HSE12s run on AlTa4Si (I422) finished: computed Eg = 0.00 eV
HSE06 hybrid DFT run on In4NP2As (Cm), (010) face, 10.1-Å-thick slab finished: computed Eg = 1.15 eV
r2SCAN meta-GGA run on stannic oxide (Fd-3m), (001) face, 6.7-Å-thick slab finished: computed Eg = 1.64 eV [lab value: SnO2 (P42/mnm): band gap = 3.7 eV (n-type)]
r2SCAN meta-GGA run on Au4Fe, (101) film, t_film ≈ 8 Å, surface ∥ parent {551}_cubic finished: computed Eg = 0.00 eV
HSE06 hybrid DFT run on TiWO4 (P2_12_12) finished: computed Eg = 0.00 eV
r2SCAN+D3(BJ)-ATM run on Mg2Sn5 (P4/mbm), (101) surface, 7.7 Å film finished: computed Eg = 0.00 eV
DFT-LDA run on Zr3Fe2Cu (P4/mmm), (110) surface, 4.4 Å film finished: computed Eg = 0.00 eV
HISS run on RbLi2BiCl6 (R-3) finished: computed Eg = 5.15 eV
HSE06 hybrid DFT run on LaO2 (C2/m), (010) face, 4.1-Å-thick slab finished: computed Eg = 4.14 eV
GW (G₀W₀@r2SCAN) run on scandium sesquisulfide (P-3m1) finished: computed Eg = 3.07 eV [lab value: Sc2S3 (Fddd): band gap = 2.8 eV]
r2SCAN meta-GGA run on RaCd2P2 (P-3m1) finished: computed Eg = 0.94 eV
r2SCAN meta-GGA run on GaRb4I5 (I4) finished: computed Eg = 3.63 eV
HSE06 hybrid DFT run on MoZrTe4 (Cm) finished: computed Eg = 0.00 eV
HSE06 hybrid DFT run on Bi2Rh2Sr (P2_1/m), (100) face, 9.6-Å-thick slab finished: computed Eg = 0.00 eV
MS-B86bl run on TiIrAl2 (I-4m2) finished: computed Eg = 0.00 eV
DFT (PBEsol) run on FeRu2HfC (C2/m) finished: computed Eg = 0.00 eV
HSEsol run on In2Te, (100) film, with a thickness of about 9 Å finished: computed Eg = 0.00 eV
HISS run on SnLiBr3 (P2_1/m), (010) face, 8.6-Å-thick slab finished: computed Eg = 4.17 eV
HSE06 hybrid DFT run on HoCuAs2 (P4/nmm) finished: computed Eg = 0.00 eV
HSE06 hybrid DFT run on AlAu2Pd3 (Cmmm), (010) face, 6.2-Å-thick slab finished: computed Eg = 0.00 eV
r2SCAN+rVV10+SOC run on Pt2MgCa2 (Immm) finished: computed Eg = 0.00 eV
HSE12 run on Al4NiPtRu2 (P4/mmm), (110) face, 8.5-Å-thick slab finished: computed Eg = 0.00 eV
HSE06+D3 run on ScSb5Se6Te3 (Cm) finished: computed Eg = 0.95 eV
HSE06+D3(BJ) run on ordered Sn0.8Ge0.2S0.2Se1.8 (Cm), sheet, layer count 2 finished: computed Eg = 1.11 eV
r2SCAN meta-GGA run on In2GeS (I-42d), (110) face, 8.5-Å-thick slab finished: computed Eg = 1.12 eV
r2SCAN meta-GGA run on L10 RhV, (101) face, 10.8-Å-thick slab finished: computed Eg = 0.00 eV
DFT (PBEsol) run on LaNi9In2 (P4/mbm), (100) surface, 12.3 Å film finished: computed Eg = 0.00 eV
DFT (PBEsol) run on ordered Hf0.5Zr0.5TiAs (Cmcm) finished: computed Eg = 0.00 eV
TM run on GaRu2W (P4/mmm), (110) face, 6.3-Å-thick slab finished: computed Eg = 0.00 eV
HSE06 hybrid DFT run on MgCs2Br4 (I4/mmm), (100) face, 10.7-Å-thick slab finished: computed Eg = 4.49 eV
DFT-LDA run on HgGa2Se2 (C2/m), (010) surface, 9.3 Å film finished: computed Eg = 0.75 eV
HSE06 hybrid DFT run on Al3Sc5 (I4/mmm), (100) face, 10.9-Å-thick slab finished: computed Eg = 0.00 eV